compound; system; functional; remark; shortest adsorbate-to-substrate H–Si bond distance [angstrom]
atomic H adsorbate on the Si termination of CoSi2(111) after preadsorption of CH3 to a surface density of 5.4 per nm²; 1.12 nm² surface supercell; rev-vdW-DF2; the surface itself rearranges; 1.51